We ran PBEsol on the band of the bend of CH bonded to two C and Ir (mixed with the rock of CH2 bonded to two C; the 8th highest in wavenumber of 8 such; one mode per cell) at the reacting site after the step O-H* + Ir(EtCp)(cod) → O-Ir(cod)* + EtCpH (cod = 1,5-cyclooctadiene) on α-cristobalite SiO2(101) with a single-silanol density of 4.9 nm⁻² (1.6 nm² cell) (remark: not checked against measurements; another conformer than in r2SCAN+rVV10; the product may have lower forms; rough, from few k-points) and found that its infrared intensity (per cell, summed over both in-plane directions) is 0.4 km/mol.